Compound	Symmetry	Method	B0 [GPa]	experiment
CN₄Ti₄V	R3m	GFN1-xTB (tight binding)	239	-
Hg₂MgS₂Se	P3m1	PET-OMAD-S (machine-learned potential)	54	-
Hf₃N₈Si₃	R3	PET-OMat-S (machine-learned potential)	160	-
ordered Hf₀.₇₅Zr₀.₂₅O₂	C222	PET-OMat-S (machine-learned potential)	183	-
GeNi₂SiZr₂	Pmn2₁	MACE-MPA-0 (machine-learned potential)	154	-
wurtzite beryllium telluride	-	PBEsol	60	BeTe (F-43m): bulk modulus 66.8 GPa
AuPt₃	Pm3̄m	EAM (force field)	251	-
AlMoTaW	F4̄3m	PBE	212	-